Simulation summary

LaCoN2 [I-42d] by DFT-r2SCAN → net magnetic moment 0.00 μB per atom
Na2CaPd2 [I4/mmm] by DFT-r2SCAN → net magnetic moment 0.00 μB per atom
omega-Ti by DFT-r2SCAN (remark: the magnetic order is undecided) → net magnetic moment 0.07 μB per atom
GeLu<sub>2</sub>Pt [P2<sub>1</sub>/m, monoclinic] by DFT-r2SCAN → net magnetic moment 0.00 μB per atom
Al<sub>2</sub>BBe<sub>3</sub>Cu<sub>3</sub>Hg<sub>3</sub>Te<sub>12</sub> [I-4, tetragonal] by DFT-r2SCAN → net magnetic moment 0.00 μB per atom
BCl<sub>14</sub>CsZr<sub>6</sub> [Cmce, orthorhombic] by r2SCAN+rVV10 → net magnetic moment 0.00 μB per atom
Ca<sub>3</sub>LiNiO<sub>6</sub> [R-3c, rhombohedral] by DFT-r2SCAN (remark: the magnetic order is undecided) → net magnetic moment 0.09 μB per atom
CdH<sub>2</sub>O<sub>6</sub>V<sub>2</sub> [Pnma, orthorhombic] by r2SCAN+U → net magnetic moment 0.18 μB per atom
FeSiW [Ama2, orthorhombic] by DFT-r2SCAN → net magnetic moment 0.00 μB per atom
RbK3Te4 [Pmm2] by r2SCAN+rVV10 → net magnetic moment 0.00 μB per atom
K<sub>2</sub>Te<sub>4</sub>Ti<sub>3</sub> [C2/m, monoclinic] by r2SCAN+rVV10 (remark: the magnetic order is undecided) → net magnetic moment 0.00 μB per atom
H<sub>3</sub>KN<sub>2</sub>Sr [P2<sub>1</sub>/m, monoclinic] by vdW-DF3-opt2 → net magnetic moment 0.00 μB per atom
GeN<sub>4</sub>TiZn<sub>2</sub> [I-4, tetragonal] by DFT-r2SCAN → net magnetic moment 0.00 μB per atom
CuNiPt<sub>2</sub> [P4/mmm, tetragonal] by DFT-r2SCAN → net magnetic moment 0.34 μB per atom
Bi<sub>2</sub>MoO<sub>9</sub>TiZn [C2, monoclinic] by r2SCAN+rVV10 → net magnetic moment 0.00 μB per atom
LiLu<sub>15</sub>O<sub>40</sub>Ti<sub>7</sub>W [P1, triclinic] by r2SCANh → net magnetic moment 0.00 μB per atom
Ca<sub>4</sub>SbTe<sub>4</sub>Y [I4/m, tetragonal] by r2SCAN+rVV10 → net magnetic moment 0.00 μB per atom
C<sub>2</sub>PbSi [P3m1, trigonal] by DFT-r2SCAN → net magnetic moment 0.00 μB per atom
ScCu4Au [F-43m] by DFT-r2SCAN → net magnetic moment 0.00 μB per atom
NiO<sub>32</sub>Sn<sub>2</sub>Ti<sub>13</sub> [Immm, orthorhombic] by r2SCAN+U (remark: the magnetic order is undecided) → net magnetic moment 0.01 μB per atom
AuNb<sub>2</sub>Sb<sub>2</sub>Si<sub>2</sub> [P-4m2, tetragonal] by DFT-r2SCAN → net magnetic moment 0.00 μB per atom
FeIn<sub>31</sub>O<sub>48</sub> [R-3, rhombohedral] by DFT-r2SCAN (remark: the magnetic order is undecided) → net magnetic moment 0.06 μB per atom
Mg<sub>24</sub>O<sub>32</sub>PdV<sub>3</sub>Zn<sub>4</sub> [Immm, orthorhombic] by r2SCAN+U (remark: the magnetic order is undecided) → net magnetic moment 0.05 μB per atom
Cd<sub>2</sub>Cu<sub>3</sub>Ge [P4<sub>1</sub>32, cubic] by DFT-r2SCAN → net magnetic moment 0.00 μB per atom
LiS<sub>2</sub>Sb [Pnma, orthorhombic] by rev-vdW-DF2 → net magnetic moment 0.00 μB per atom
IrO<sub>20</sub>TaTi<sub>8</sub> [I-4, tetragonal] by DFT-r2SCAN → net magnetic moment 0.00 μB per atom
BaIr2 [P4132] by DFT-r2SCAN → net magnetic moment 0.00 μB per atom
GaK<sub>2</sub>O<sub>5</sub>Rb [Cmc2<sub>1</sub>, orthorhombic] by DFT-r2SCAN → net magnetic moment 0.00 μB per atom
RbAsN2 [I-42d] by DFT-r2SCAN → net magnetic moment 0.00 μB per atom
CoLa<sub>8</sub>Ni<sub>3</sub>O<sub>16</sub> [P2/m, monoclinic] by r2SCAN+U (remark: the magnetic order is undecided) → net magnetic moment 0.04 μB per atom
O<sub>32</sub>Re<sub>15</sub>Zr [C2, monoclinic] by DFT-r2SCAN (remark: the magnetic order is undecided) → net magnetic moment 0.00 μB per atom
CNb<sub>2</sub> [Pnnm, orthorhombic] by DFT-r2SCAN → net magnetic moment 0.00 μB per atom